{"compound": "SnB2F8", "space_group": "Fm-3m, no. 225", "method": "r2SCAN, calibrated", "IS (119Sn) [mm/s]": 4.91}